Calculated properties

W2GeSi3(010) (Amm2), thickness t = 9.2 Å
functional: DFT-PBEsol
density of states within about 0.2 eV of the Fermi level: 0.554 states/eV per atom

B2 MoW(110), thickness t = 8.9 Å
functional: DFT (LDA)
density of states within about 0.2 eV of the Fermi level: 0.808 states/eV per atom

hexagonal close-packed Rh(10-11), thickness t = 10.3 Å
functional: RPBE
density of states within about 0.2 eV of the Fermi level: 1.724 states/eV per atom

PdNiGeSi (Pmn21), (100) surface, 3.5 Å film
functional: DFT-PBE
density of states within about 0.2 eV of the Fermi level: 0.504 states/eV per atom